Computed values

Ba2ZrTiO6 in Fm-3m, (210) surface, ending in half a plane of Ba2O2 over ZrTiO4, from the bulk band edges
functional: DFT (r2SCAN)
electron affinity: 3.04 eV

orthorhombic magnesium heptaboride (MgB₇) in Imma, no. 74, B vacancy (VB), 8h position, fractional coordinates 0, 0.08, 0.18
functional: hybrid DFT (HSE06)
transition level above valence band (-1/-2): 1.31 eV
transition level below conduction band (-1/-2): 0.85 eV

wolframite-type scandium niobate, Zr atom occupying a Sc lattice site (ZrSc)
functional: r²SCAN with HSE06 band edges
remark: further charges may be stable
unpaired electrons (charge +1): 0.00
unpaired electrons (charge 0): 1

orthorhombic K₂LiAlP₂(0 1 0) slab in Ibam, no. 72, terminated by K over P, from the bulk band edges
functional: hybrid DFT (HSE06)
remark: The ionisation energy lies outside the usual range, so it may be wrong
ionization energy: 2.05 eV